When Pb2CaI6 (P3m1) is calculated with DFT (PBEsol), the calculated band gap is 2.27 eV.
We ran PBEsol0 on w-BN and found that its calculated band gap is 7.22 eV. As measured, BN (hexagonal, P63/mmc) has a band gap of 6.0 eV (direct).